Simulation summary

## trigonal Ta4Mo2C3 [P3m1]
r2SCAN results
ΔE_f: -0.54 eV atom⁻¹

## tetragonal Sr3AsClBr2 [P4/mmm]
HSE06 results
ΔE_f: -2.09 eV atom⁻¹

## trigonal PtGe4 [P3121]
WC results
remark: doubtful: it includes the strain energy of another functional's geometry
ΔE_f: -0.19 eV atom⁻¹

## orthorhombic LiCu2TaSeS3 [Imm2]
HSE06 results
ΔE_f: -0.91 eV atom⁻¹

## monoclinic Co3PtNi2 [P2/m]
r2SCAN results
ΔE_f: -0.04 eV atom⁻¹

## MnFe2PdCo2 [P4mm]
r2SCAN-L results
remark: doubtful: it includes the strain energy of another functional's geometry
ΔE_f: -0.11 eV atom⁻¹

## tetragonal YScGa6 [P4/mmm]
r2SCAN results
ΔE_f: -0.53 eV atom⁻¹

## tetragonal Fr2NiH4 [I4/mmm]
r2SCAN results
ΔE_f: -0.21 eV atom⁻¹

## rhombohedral C4Cl3CoO4Pb [R3]
r2SCAN+D3(BJ) results
ΔE_f: -0.79 eV atom⁻¹

## trigonal Ru4PtNi [P3m1]
PET-OMat-S (machine-learned potential) results
ΔE_f: 0.08 eV atom⁻¹

## monoclinic Cu2Te [C2/m]
rVV10 results
ΔE_f: 0.00 eV atom⁻¹
measured: Cu2Te (phase not stated): formation enthalpy -10 kcal/mol, or -0.145 eV/atom (298 K)

## tetragonal Sc5PtAu4 [P4/mmm]
LDA results
remark: doubtful: it includes the strain energy of another functional's geometry
ΔE_f: -0.93 eV atom⁻¹